First-principles data

r2SCAN+rVV10//rev-vdW-DF2 predicts that the reaction SiH2OC(CH3)(CHC(CH3)(O))* → SiHOC(CH3)(CHC(CH3)(O))* + H* on Rh(100) (remark: not checked against measurements) has a ΔrE for separately adsorbed species of -1.15 eV.
rev-vdW-DF2 predicts that the reaction Ir(Cp)* + O* → Ir(cyclo[CCHCHCHCH])* + OH* on Ir(100) (remark: this method puts whole depositions too far uphill; an adsorbate's ring lies on the surface, and has nearly left its metal) has a ΔrE for separately adsorbed species of 0.15 eV.